AlN(10-10), with one OH on each top Al and one H on each top N, band of the antisymmetric Al-N stretch of NH bonded to three Al (9 modes per cell), 0.9 nm² cell; DFT-PBEsol; harmonic freq. (intensity-weighted avg.) 637 cm-1
intermediate (INT) along the aqueous-phase pathway for Ge–O bond breaking by the HF2⁻ anion in the Ge(OH)3-OGe(OH)3 cluster model of GeO2, no further explicit waters, etchant at 1 mol/L, associative path; at this point: adduct; B3LYP-D4/C-PCM; distance between the central Ge and the leaving O 1.861 angstrom; length of the new Ge-F bond 1.868 angstrom; angle subtended at the central atom by the added group and the leaving group 178 °